Formula & Symmetry & Functional & Density of states within about 0.4 eV of the Fermi energy [states/eV per atom] \\
\hline
Al5Co2Ti4 & P2/m, no. 10 & HSE06 & 0.335 \\